DFT results

We ran PBEsol + Boltzmann transport on Cu3Au-type ScIr₃ (remark: the same calculation in r2SCAN missed its lab check; the mean free path is too short for Boltzmann transport to be reliable) and found that its electron mean free path at 295 K, as ρλ over the phonon-limited resistivity is 3.27 nm and its current-weighted electron mean free path at 295 K is 4.08 nm.

We ran rev-vdW-DF2//r²SCAN+rVV10 on RuCp2 adsorbed on Si0.5Ge0.5(100), with OH on each dimer's Si and H on its Ge, on alternate sides of the row (coverage 0.82 per nm², intact) (remark: not checked against measurements; one random arrangement of the alloy) and found that its adsorption energy (negative if bound) is -0.72 eV.

When SiH₂Cl₂ on unpassivated GaN(10-10) (coverage 1.01 per nm², reacted: split into SiH2Cl (on Ga and N) and Cl (on Ga), 1 Si-Cl bond opened) is calculated with r²SCAN+rVV10 (remark: not checked against measurements; other products may be lower), the reactive adsorption energy from the gas (negative if exothermic) is -3.29 eV.

When C on Si's site next to Pt on Si's site in diamond cubic Si (Fd-3m) (charge -1, spin 1/2, about Cs symmetry, nucleus: Pt with 1 C at 2.19 Å and 3 Si at 2.34 to 2.40 Å, part of the defect and with the most spin) is calculated with PBEsol on HSE06 geometries (remark: transition-metal guests' couplings missed their lab check; much of the isotropic part may be the PAW potential's error; the orbital term is left out, and may be large), the isotropic ¹⁹⁵Pt hyperfine coupling a is -64 MHz.